Calculated properties

Calculations on C2H8Cl3CuN (C2/c) with r2SCAN+rVV10 yield a NN N–H separation of 1.03 Å, a NN H–C separation of 1.09 Å and a NN Cu–Cl separation of 2.26 Å. Calculations on Ca2YbRuO6 (No. 14) with r²SCAN yield a NN Ru–O separation of 1.95 Å, a NN Yb–O separation of 2.18 Å and a NN Ca–O separation of 2.33 Å. Calculations on Eu4P2I3 (P-3m1) with r2SCAN+rVV10 yield a NN Eu–P separation of 2.89 Å and a NN Eu–I separation of 3.20 Å. Calculations on Sr2CuZn3Sn4 (P-4m2) with r²SCAN yield a NN Zn–Sn separation of 2.62 Å, a NN Cu–Sn separation of 2.70 Å and a NN Sr–Sn separation of 3.48 Å. Calculations on Li2Pt (No. 191) with r²SCAN yield a closest Li–Li contact distance of 2.40 Å and a closest Pt–Pt contact distance of 2.66 Å. With r²SCAN, we obtain for La3Co2Si2N3 (No. 139) a NN Si–N separation of 1.77 Å, a NN Co–Si separation of 2.24 Å and a NN La–N separation of 2.49 Å. Calculations on MgPtAgIn (No. 216) with r²SCAN yield a NN Mg–Ag separation of 2.83 Å, a NN Mg–Pt separation of 2.83 Å and a NN Pt–In separation of 2.83 Å. With r²SCAN, we obtain for Y2TiRh5B2 (No. 127) a NN Rh–B separation of 2.25 Å, a NN Ti–Rh separation of 2.71 Å and a NN Y–B separation of 2.74 Å. With r²SCAN, we obtain for LaPbH (No. 63) a NN La–H separation of 2.52 Å and a closest Pb–Pb contact distance of 2.98 Å. With r2SCAN+rVV10, we obtain for C14H17NO2S3 (No. 2) a NN C–H separation of 1.08 Å, a closest C–C contact distance of 1.39 Å, a NN C–N separation of 1.39 Å, a NN O–S separation of 1.43 Å and a NN C–S separation of 1.65 Å. Calculations on Mg3Ga13 (No. 38) with r²SCAN yield a closest Ga–Ga contact distance of 2.77 Å and a NN Mg–Ga separation of 2.87 Å. Calculations on C6H6Cl2FeN2S2 (C2/c) with r2SCAN+rVV10 yield a NN C–H separation of 1.08 Å, a NN C–N separation of 1.31 Å, a NN C–S separation of 1.70 Å, a NN Fe–N separation of 2.13 Å and a NN Fe–Cl separation of 2.50 Å. With r²SCAN, we obtain for Mo3CrRh6 (P21/m) a NN Cr–Rh separation of 2.65 Å, a NN Mo–Rh separation of 2.67 Å and a closest Rh–Rh contact distance of 2.67 Å. With r2SCAN+U, we obtain for RbMnPO4 (No. 4) a NN P–O separation of 1.53 Å, a NN Mn–O separation of 2.03 Å and a NN Rb–O separation of 2.76 Å. Calculations on Mg2NiZn3 (No. 166) with r²SCAN yield a NN Ni–Zn separation of 2.51 Å and a NN Mg–Zn separation of 2.90 Å. With r²SCAN, we obtain for Sr2Au2In (No. 15) a closest Au–Au contact distance of 2.82 Å, a NN Au–In separation of 2.85 Å and a NN Sr–Au separation of 3.26 Å.